Simulation summary

| Compound | Space group | System | Method | Remark | ²⁷Al isotropic hyperfine coupling constant [MHz] | ²⁷Al dipolar hyperfine coupling b (A_∥ = a_iso + 2b) [MHz] |
|---|---|---|---|---|---|---|
| w-aluminum nitride | - | pair made of O on the N site and Ti on the Al site, charge +1, spin 1/2, about Cs symmetry, nucleus: Al with 4 N at 1.89 to 1.90 Å, 3.18 Å from the atom with the most spin, mean of 2 alike | DD-PBE0 on HSE06 geometries | the isotropic part lacks core polarization | 3.74 | 0.67 |
| alpha-Al2O3 | R-3c | Cl on O's site next to N on O's site, charge +1, spin 1/2, about C1 symmetry, nucleus: Al with 5 O at 1.87 to 1.99 Å and 1 N at 1.93 Å, 1.93 Å from the atom with the most spin | hybrid DFT (HSE06) | the isotropic part lacks core polarization | -18.9 | 1.28 |